DFT results

* SnS$_{2}$, atomically thin sheet, uniaxial ε = +1.6% along the shortest lattice translation: HSE06@PBE CBM depth below vacuum 5.13 eV
* W2SSe3, sheet: PBE0@PBE (remark: doubtful) CBM depth below vacuum 3.27 eV
* HgSnBr$_{6}$, atomically thin sheet: HSE06 CBM depth below vacuum 5.02 eV
* HfZrSe2Te2, sheet: HSEsol (remark: doubtful: the step to a band edge, which was taken from another method's bands, may not hold here) CBM depth below vacuum 4.81 eV
* PbSnO$_{2}$, atomically thin sheet, uniaxial ε = +1.5% along the shortest lattice translation: LDA (remark: doubtful) CBM depth below vacuum 3.10 eV
* HfSSe, sheet: HSE06 CBM depth below vacuum 4.95 eV
* PbO, atomically thin sheet: WC CBM depth below vacuum 2.17 eV
* WSSe, atomically thin sheet, biaxial in-plane strain ε = -2%: HSE06 (remark: doubtful: the step to a band edge, which was taken from another method's bands, may not hold here) CBM depth below vacuum 3.81 eV
* Ga$_{4}$Te$_{2}$SeS, atomically thin sheet, uniaxial ε = +2% along the shortest lattice translation: LDA CBM depth below vacuum 4.23 eV
* GeAs$_{2}$STe$_{3}$, atomically thin sheet: PBE (remark: doubtful) CBM depth below vacuum 4.02 eV
* ZrS$_{2}$, atomically thin sheet, uniaxial ε = +1% along the shortest lattice translation: r²SCAN CBM depth below vacuum 5.21 eV
* ordered W$_{0.5}$Mo$_{0.5}$Te$_{2}$, atomically thin sheet: r²SCAN CBM depth below vacuum 3.84 eV
* SnBiSbTe$_{4}$, atomically thin sheet: PW91 CBM depth below vacuum 4.46 eV
* CdSe, atomically thin sheet: r²SCAN+rVV10 CBM depth below vacuum 4.55 eV
* GeSe, atomically thin sheet: rSCAN (remark: doubtful: it relaxed to a cell whose proportions differ from the given one's by over 8%) CBM depth below vacuum 3.37 eV
* Sn$_{2}$BiNbO$_{6}$, atomically thin sheet: PBEsol CBM depth below vacuum 2.85 eV
* Pb$_{3}$GeSe$_{4}$, atomically thin sheet: LDA (remark: doubtful) CBM depth below vacuum 3.32 eV
* SnPtS$_{4}$, atomically thin sheet, uniaxial ε = +2% along the shortest lattice translation: r²SCAN CBM depth below vacuum 4.98 eV
* Sc$_{2}$SeTe$_{2}$, atomically thin sheet, uniaxially strained in-plane by +1.2%, normal to a shortest lattice vector: PBE CBM depth below vacuum 4.67 eV
* W$_{3}$S$_{4}$Se$_{2}$, atomically thin sheet: PBEsol (remark: doubtful) CBM depth below vacuum 3.40 eV
* SnSSe, sheet: PBEsol (remark: doubtful) CBM depth below vacuum 5.39 eV
* PtZrTiS$_{6}$, atomically thin sheet: PBE CBM depth below vacuum 5.23 eV
* Sb$_{2}$S$_{3}$, atomically thin sheet, biaxial in-plane strain ε = -1%: PBEsol+D3 CBM depth below vacuum 5.04 eV
* BiSbSe$_{3}$, atomically thin sheet: HSE06 (remark: doubtful) CBM depth below vacuum 4.77 eV
* MgP$_{2}$SnS$_{6}$, atomically thin sheet, biaxial in-plane strain ε = -1.6%: PBEsol CBM depth below vacuum 3.81 eV
* Sb$_{2}$Te$_{3}$, atomically thin sheet: PW91 CBM depth below vacuum 4.01 eV
* BN, atomically thin sheet, biaxial in-plane strain ε = +1.5%: HSE06 CBM depth below vacuum 1.01 eV
* AlPN$_{2}$, atomically thin sheet: HSE06 CBM depth below vacuum 3.97 eV
* ordered In$_{0.5}$Ga$_{0.5}$S, atomically thin sheet, biaxial in-plane strain ε = +1.5%: r²SCAN (remark: doubtful) CBM depth below vacuum 4.61 eV
* ordered Hg$_{0.5}$Zn$_{0.5}$Cl$_{2}$, atomically thin sheet, uniaxially strained in-plane by +3%, normal to a shortest lattice vector: HSE06@PBE CBM depth below vacuum 4.63 eV
* Sn3GeSSe7, sheet: r²SCAN CBM depth below vacuum 5.42 eV
* Hf2SSe3, sheet: r²SCAN+rVV10 CBM depth below vacuum 4.96 eV